[r2SCAN] spinel ZnGa2O4: mass density = 6.18 g/cm³, E_compound − E_competing phases = -54 meV atom⁻¹, cohesive energy = 4.66 eV atom⁻¹ [measured: density = 6.1544 g/cm³]
[r2SCAN] Pt2CuSn in I4/mmm, #139: enthalpy of formation = -0.36 eV atom⁻¹
[r2SCAN] tetragonal perovskite SrHfO3: mass density = 7.63 g/cm³, E_compound − E_competing phases = 7 meV atom⁻¹, cohesive energy = 6.98 eV atom⁻¹ [measured: SrHfO3 (perovskite): density = 7.74 g/cm³ (from unit-cell volume)]
[r2SCAN] BaAlH5 in Pna21: total magnetic moment per atom = 0.00 Bohr magnetons per atom
[r2SCAN] apatite-type Ba2La3Si3O12F: cell volume per atom = 15.1 Å^3/atom
[r2SCAN] Ir2Zn2B in Cmcm: ΔE for the lowest-energy site swap of two unlike atoms = 1.43 eV
[r2SCAN] Hf2Mo3Si4 in P41212: enthalpy of formation = -0.68 eV atom⁻¹
[r2SCAN] Ti2MoIr (331) in Fm-3m, #225: surface energy γ = 2.85 J m-2
[r2SCAN+rVV10] In4SnTe7 in Pmn2_1, #31, neutral tellurium vacancy (V(Te)), Te-rich: defect formation energy = 1.06 eV
[r2SCAN] BaSrTi2O6 in Fm-3m, (100) surface (remark: from the mean of two faces 3.5 eV apart; the crystal distorts in a learned potential): semi-local DFT ionization potential (IP) = 5.09 eV, χ (semilocal DFT) = 2.89 eV
[r2SCAN+rVV10] Sc2InTe (10-12) in P6_3/mmc, #194: E_vac − EF = 3.20 eV
[r2SCAN] LiY3Zn2 in P-3m1, #164: total magnetic moment per atom = 0.00 Bohr magnetons per atom
[r2SCAN] Yb4Ni2C5 (101) in Pmm2, #25 (remark: on the YbNi2 side of (101), next to Ni and Yb): r2SCAN final-state (FS) energy of H2 split into neighbouring adsorbates = -2.26 eV
[r2SCAN+rVV10] Hf2TiO6 in Pbcn, #60: shear modulus μ = 63 GPa, elastic modulus = 164 GPa
[r2SCAN] LiMn4N4 in I4/m, #87: mass density = 5.00 g/cm³, E_compound − E_competing phases = 90 meV atom⁻¹, cohesive energy = 4.25 eV atom⁻¹, DOS at EF = 0.34 per eV per atom
[r2SCANh] Ti8GeO3(CO3)15 in P1: enthalpy of formation = -1.99 eV atom⁻¹